O3Ru (space group P6322) was studied in MACE-MPA-0 (machine-learned potential), where its formation energy per atom equals -0.86 eV atom⁻¹.
BaO8Tl2W2 (space group R-3m) was studied in DFT (r2SCAN) (remark: doubtful: two programs disagree under PBEsol), where its formation energy per atom equals -2.26 eV atom⁻¹.
Np3Sb4Y (space group Pm-3m) was studied in PET-OMat-S (machine-learned potential), where its formation energy per atom equals -0.47 eV atom⁻¹.
Al3As2GaSb2 (space group Amm2) was studied in DFT-PBEsol, where its formation energy per atom equals -0.23 eV atom⁻¹.
Sc2VO5 (space group I-4) was studied in r2SCAN+rVV10 (remark: doubtful: it includes the strain energy of another functional's geometry), where its formation energy per atom equals -3.46 eV atom⁻¹.
BrF2GeNa (space group P21/m) was studied in DFT-PBEsol (remark: doubtful: it relaxed to a cell whose proportions differ from the given one's by over 8%), where its formation energy per atom equals -1.93 eV atom⁻¹.
GePd2Se6Si (space group Cm) was studied in rev-vdW-DF2, where its formation energy per atom equals -0.31 eV atom⁻¹.
orthorhombic ZnGeN2 (space group Pna21) was studied in vdW-DF-C09 (remark: doubtful: it includes the strain energy of another functional's geometry), where its formation energy per atom equals -0.53 eV atom⁻¹.
Cr2Mn (space group P-3m1) was studied in DFT (r2SCAN) (remark: doubtful: a missing or small moment may come from starting with too little spin, or none), where its formation energy per atom equals 0.35 eV atom⁻¹.
An isolated sheet of S6Sn2Ta (space group C2/m) (thickness 1 layer) was studied in DFT (r2SCAN) (remark: doubtful: it includes the strain energy of another functional's geometry), where its formation energy per atom equals -0.69 eV atom⁻¹.
Within DFT-PBEsol, CdHgTe3Zn (space group P3m1) is found to have a formation energy per atom of -0.29 eV atom⁻¹.
Within DFT-PBEsol, Al4Ga4SSeTe10 (space group P1) is found to have a formation energy per atom of -0.38 eV atom⁻¹.
Within DFT (r2SCAN), NbO6Ta2 (space group P42/mnm) is found to have a formation energy per atom of -2.83 eV atom⁻¹.
Within MACE-MPA-0 (machine-learned potential), O2SnSr (space group Pmmn) is found to have a formation energy per atom of -2.13 eV atom⁻¹.
CrMo2Au12 (space group I4/m) was studied in PET-OMat-S (machine-learned potential), where its formation energy per atom equals 0.15 eV atom⁻¹.
KNaTa2O6 (space group P4/mmm) was studied in DFT (r2SCAN) (remark: doubtful: two programs disagree under PBEsol), where its formation energy per atom equals -2.93 eV atom⁻¹.
In3Pt2 (space group P-3m1) was studied in MS0 (remark: doubtful: it includes the strain energy of another functional's geometry), where its formation energy per atom equals -0.54 eV atom⁻¹.
Within rev-vdW-DF2, CHfTeZr (space group P-3m1) (remark: doubtful: it includes the strain energy of another functional's geometry) is found to have a formation energy per atom of -0.95 eV atom⁻¹.
Within SevenNet-l3i5 (machine-learned potential), TiTcPtAl (space group F-43m) is found to have a formation energy per atom of -0.83 eV atom⁻¹.
Within TM, MnFeNiGa (space group F-43m) (remark: doubtful: it includes the strain energy of another functional's geometry) is found to have a formation energy per atom of -0.25 eV atom⁻¹.
O4Ti3Zr5 (space group Cm) was studied in SevenNet-l3i5 (machine-learned potential), where its formation energy per atom equals -1.78 eV atom⁻¹.
Within hybrid DFT (HSE06), AuNi8Pt8Sc4Zn3 (space group Fmm2) (remark: doubtful: it includes the strain energy of another functional's geometry) is found to have a formation energy per atom of -0.65 eV atom⁻¹.
Within DFT (r2SCAN), Bi2Sb2Se3Te3 (space group P2/m) (remark: doubtful: it includes the strain energy of another functional's geometry) is found to have a formation energy per atom of -0.24 eV atom⁻¹.
Within hybrid DFT (HSE06), CdHg4SeTe4 (space group Imm2) (remark: doubtful: it includes the strain energy of another functional's geometry) is found to have a formation energy per atom of -0.34 eV atom⁻¹.
Within DFT-PBEsol, LaY3Au4Ge4 (space group C2/m) is found to have a formation energy per atom of -0.87 eV atom⁻¹.
Nb5Se4 (space group I4/m) was studied in DFT (LDA) (remark: doubtful: it includes the strain energy of another functional's geometry), where its formation energy per atom equals -0.77 eV atom⁻¹.
Within hybrid DFT (HSE06), Cd3Se2Te (space group Imm2) is found to have a formation energy per atom of -0.70 eV atom⁻¹.
Within hybrid DFT (HSE06), Br4Cl8Cs3RbTe2 (space group P-4m2) is found to have a formation energy per atom of -1.31 eV atom⁻¹.
Within DFT (r2SCAN), F7Lu2Tl (space group Cmmm) is found to have a formation energy per atom of -3.90 eV atom⁻¹.
Within r2SCAN+rVV10, Bi2InY (space group P4/mmm) (remark: doubtful: it includes the strain energy of another functional's geometry) is found to have a formation energy per atom of -0.49 eV atom⁻¹.
Ba3CaSr2 (space group Pm) was studied in PET-OMAD-S (machine-learned potential), where its formation energy per atom equals 0.02 eV atom⁻¹.
Within PET-OMat-S+D3(BJ) (machine-learned potential), MgGeN2 (space group P21/c) is found to have a formation energy per atom of -0.67 eV atom⁻¹.